Crystal; Space group; System; Functional; Remark; Result
monoclinic HfO2; P21/c; La on Hf's site next to a vacancy of O, on the O site with 3 Hf neighbours at a mean 2.08 Å, net spin 1 μB at charge 0 and 0 μB at charge -1; HSE06; such barriers missed their lab check, and real ones can be far lower; "classical electron capture barrier at charge 0 from the configuration coordinate diagram 0.01 eV; nonradiative electron capture barrier in the Marcus approximation, charge state 0 before capture 0.01 eV"
β-Ga2O3; C2/m; missing gallium atom, gallium site having 4 oxygen neighbours, mean distance 1.84 Å, excess of spin-up over spin-down worth 2 μB at charge -1 and 1 μB at charge -2, charge -1 relaxed to a metastable form; HSE06; "one charge is never the lowest (negative U); the carrier changes its orbital on the way; the host also self-traps holes; from an extrapolated curve; such barriers missed their lab check, and real ones can be far lower"; classical hole-capture energy barrier from the crossing of the configuration-coordinate curves, initial charge -2 0.04 eV
4H-SiC; -; silicon divacancy, both defect sites at hexagonal (h) Si positions, net magnetization 6 μB in charge state -2 and 5 μB in charge state -3, with charge state -2 in a metastable structure; DD-r2SCAN; "the same atoms are lower as another defect; the spin is unsure; the pair isn't bound at some charges; such barriers missed their lab check, and real ones can be far lower"; "classical electron capture barrier at charge -2 from the configuration coordinate diagram 1.20 eV; nonradiative electron capture barrier in the Marcus approximation, charge state -2 before capture 0.88 eV"
wurtzite GaN; P63mc; Ga on N's site, net spin 1 μB at charge +3 and 2 μB at charge +2, in a metastable form at charge +2; r2SCAN; "one charge is never the lowest (negative U); a lower electronic state was found; one vibration describes it poorly; the carrier changes its orbital on the way; such barriers missed their lab check, and real ones can be far lower"; classical hole-capture energy barrier from the crossing of the configuration-coordinate curves, initial charge +2 0.10 eV
β-Si3N4; P63/m; Y on Si's site, net spin 2 μB at charge +1 and 1 μB at charge 0; DD-r2SCAN; "it has rearranged away from the named sites; from an extrapolated curve; such barriers missed their lab check, and real ones can be far lower"; classical hole-capture energy barrier from the crossing of the configuration-coordinate curves, initial charge 0 0.00 eV
diamond cubic Si; -; palladium on a lattice site, spin state with total moment 1 μB for defect charge +1 and 0 μB for defect charge 0; HISS; "the spin is unsure; a lower electronic state was found; the carrier changes its orbital on the way; such barriers missed their lab check, and real ones can be far lower"; "classical hole-capture energy barrier from the crossing of the configuration-coordinate curves, initial charge 0 0.15 eV; Marcus hole-capture barrier, q = 0 0.09 eV"
ZnGaInO4; P2/m; rhenium on the gallium site, cation-ordered cell, M = 1 μB at charge +3, M = 2 μB at charge +2; r2SCAN; "from an extrapolated curve; such barriers missed their lab check, and real ones can be far lower"; classical electron capture barrier at charge +3 from the configuration coordinate diagram 0.05 eV
α-quartz SiO2; P3221; P on O's site, net spin 1 μB at charge 0 and 0 μB at charge -1; HSE06; such barriers missed their lab check, and real ones can be far lower; "classical electron capture barrier at charge 0 from the configuration coordinate diagram 0.97 eV; nonradiative electron capture barrier in the Marcus approximation, charge state 0 before capture 0.90 eV"